DFT results

Cu4NiO5 (I4/m)
functional: r2SCAN meta-GGA
magnetic moment: 0.00 μ_B/atom

delafossite CuScO2 (R-3m)
functional: r²SCAN+rVV10
magnetic moment: 0.00 μ_B/atom

tetragonal KReCl4 (P4/mmm)
functional: r2SCAN meta-GGA
magnetic moment: 0.00 μ_B/atom

Y3Ta5C7 (R3m)
functional: DFT (PBE)
magnetic moment: 0.00 μ_B/atom

tetragonal RbV2OSe2 (P4/mmm)
functional: r²SCAN+rVV10
magnetic moment: 0.00 μ_B/atom

spinel LiCr2O4
functional: r²SCAN+U
magnetic moment: 0.71 μ_B/atom

monoclinic BaZnS2 (C2/c)
functional: r2SCAN meta-GGA
magnetic moment: 0.00 μ_B/atom

trigonal Hf9Ge5Te7 (P3m1)
functional: r²SCAN+rVV10
magnetic moment: 0.00 μ_B/atom

monoclinic chromium(II) fluoride (P2_1/c)
functional: r2SCAN meta-GGA
magnetic moment: 1.33 μ_B/atom

orthorhombic KFe2F6 (Imm2)
functional: r²SCAN+U
magnetic moment: 0.11 μ_B/atom

monoclinic Lu2HfO5 (Cm)
functional: r2SCAN meta-GGA
magnetic moment: 0.00 μ_B/atom

TaMnCo2 (Fm-3m)
functional: r2SCAN meta-GGA
magnetic moment: 1.50 μ_B/atom